WMoS3Se (space group Cm), +1.5% biaxial strain in the (100) plane, other dimensions held by r2SCAN+rVV10 → hole mass (harmonic mean over directions) 0.713 m_e
SnSiO4 (space group I41/a) by revTPSS (remark: doubtful) → hole mass (harmonic mean over directions) 6.178 m_e